Computed values

## amorphous In-Ga-Zn-O (In:Ga:Zn = 1:2:1), O atom (bonded to 1 In and 2 Ga; 3.71 Å from the defect) at an O vacancy holding one H (charge -1; as H on metal; the missing O was bonded to 1 In and 2 Ga; nearest metals Ga at 1.9 Å, In at 2.5 Å, Ga at 2.7 Å, In at 3.0 Å and In at 3.6 Å)
LAK on r2SCAN geometries results
remark: such values missed their lab check; a learned potential made the glass; metals trap two of the electrons, and in HSE06 such forms are almost never as stable as charge +1; includes a lasting rearrangement of the glass
quadrupole coupling C_Q of ¹⁷O: 4.75 MHz